First-principles data

## V$_4$Bi$_6$CaO$_{20}$ (P-1), Si-on-vanadium substitution ($\mathrm{Si_{V}}$), Wyckoff position 2i (0.34, 0.38, 0.25), at the chemical potential limit that most favours the defect
r²SCAN with HSE06 band edges results
remark: further charges may be stable
formation energy at the VBM for charge state 0: 1.76 eV
formation energy at the VBM for charge state -1: 2.29 eV

## GaVO4 (C2/m), Co on Ga's site, in the growth that favours it most
r²SCAN with HSE06 band edges results
remark: further charges may be stable
formation energy at the VBM for charge state +4: -1.55 eV

## Hf3ZrO8 (P-1), Nb on Hf's site, site 2i at 0.22 0.21 0.98, in the growth that favours it most
r²SCAN with HSE06 band edges results
remark: further charges may be stable
formation energy at the VBM for charge state +1: -3.42 eV
formation energy at the VBM for charge state 0: 0.46 eV
formation energy at the VBM for charge state -1: 4.86 eV

## MgBa$_4$Si$_2$N$_6$ (Fddd), Mg-on-Ba antisite defect ($\mathrm{Mg_{Ba}}$), 16g position, fractional coordinates 0.12, 0.12, 0.29, growth environment where the defect forms most readily
r²SCAN with HSE06 band edges results
remark: further charges may be stable
formation energy at the VBM for charge state 0: 1.15 eV

## MoNb$_2$O$_8$ (P1), Cl-on-O substitution ($\mathrm{Cl_{O}}$), 1a site (1.0, 0.55, 0.0), most favorable growth conditions for the defect
r²SCAN with HSE06 band edges results
remark: further charges may be stable
formation energy at the VBM for charge state +1: -0.99 eV

## WLu$_6$O$_{12}$ (R-3), Cl-on-O substitution ($\mathrm{Cl_{O}}$), 18f site at (0.03, 0.18, 0.89), most favorable growth conditions for the defect
r²SCAN with HSE06 band edges results
remark: further charges may be stable
formation energy at the VBM for charge state +1: -1.25 eV

## γ-WO$_3$, interstitial W ($\mathrm{W_{i}}$), growth conditions giving the lowest defect formation energy
r²SCAN with HSE06 band edges results
remark: further charges may be stable
formation energy at the VBM for charge state 0: 2.54 eV

## WCoLa$_3$O$_6$S$_3$ (P6$_3$/m), Ho-on-La substitution ($\mathrm{Ho_{La}}$), growth conditions giving the lowest defect formation energy
r²SCAN with HSE06 band edges results
formation energy at the VBM for charge state 0: 0.68 eV